Computed values

| Compound | Space group | Method | Atomic volume [Å³/atom] |
|---|---|---|---|
| Pt$_{2}$Ag$_{3}$ | #166 | DFT (PBEsol) | 15.8 |